Calculated properties

CGeSn2 [P3m1] by PBE -> E_form 0.65 eV/atom